low-density amorphous InGaZnO4 (5.53 g/cm³), 12 O atoms (those within 4 Å of the defect) at an O vacancy holding one H (charge +1; as H on metal; the missing O was bonded to 2 In, 1 Ga and 1 Zn; nearest metals Ga at 1.8 Å, In at 2.2 Å, In at 2.6 Å, Zn at 3.6 Å and Zn at 3.7 Å) by r2SCAN (remark: not checked against measurements; a learned potential made the glass; includes a lasting rearrangement of the glass; without the cell's charged background, about 0.2 eV higher per unit of positive charge) -> mean initial-state O 1s binding-energy shift (relative to the same atoms without the defect) -0.03 eV